Within HSE06//r2SCAN+rVV10, the removal of one surface atom as SiH3(g) on Si(110) bearing one H per top Si atom, following adsorption of 9.6 H per nm² (1.25 nm^2 surface supercell) (remark: not checked against measurements; a rebuilt layer, which a real surface needn't reach; an upper bound) is found to have an energy of removal at the most favourable site found, using surface ligands where any are needed of 3.16 eV.

Within HSE06//r2SCAN+rVV10, the removal of one surface atom as SiH(g) on Si0.5Ge0.5(100) with 13.1 O atoms per nm² adsorbed onto its 2×1 phase of doubly H-occupied dimers (one H on each atom) (1.23 nm^2 surface supercell) (remark: not checked against measurements; a rebuilt layer, which a real surface needn't reach; an upper bound; one random arrangement of the alloy) is found to have an energy of removal at the most favourable site found, using surface ligands where any are needed of 5.60 eV.

Within HSE06//r2SCAN+rVV10, the removal of one surface atom as GaCl3(g) on rearranged configuration of the OH-covered amorphous InGaZnO4 surface after exchange of 3.4 OH groups per nm² for Cl (1.16 nm^2 surface supercell) (remark: not checked against measurements; a rebuilt layer, which a real surface needn't reach; an upper bound; one patch of a glass that a learned potential made) is found to have an energy of removal at the most favourable site found, using surface ligands where any are needed of 4.81 eV.

The removal of one surface atom as CuBr2(g) on initially bare Cu(110), after adsorbing 5.6 Br per nm² (0.72 nm² cell) was studied in r2SCAN+rVV10 (remark: not checked against measurements; an upper bound), where its energy of removal at the most favourable site found, using surface ligands where any are needed equals 5.21 eV.

Within HSE06//r2SCAN+rVV10, the removal of one surface atom as H2O(g) on initially bare m-HfO2(-111) after adsorption of 10.7 HF/nm² (1.31 nm^2 surface supercell) (remark: not checked against measurements; a rebuilt layer, which a real surface needn't reach; an upper bound) is found to have an energy of removal at the most favourable site found, using surface ligands where any are needed of 0.76 eV.